| Compound | Space group | Case | Method | Result |
|---|---|---|---|---|
| CoCuSn3 | P6_3mc | - | DFT-LDA | density of states within about 0.2 eV of the Fermi level 0.424 states/eV per atom |
| Ca2Co3Zn | R-3m | same cell size and shape as Ca2Rh3Zn | MS0 | density of states within about 0.2 eV of the Fermi level 0.596 states/eV per atom; spin polarisation near the Fermi level -25.98 %; largest spin moment on one atom 1.626 μB |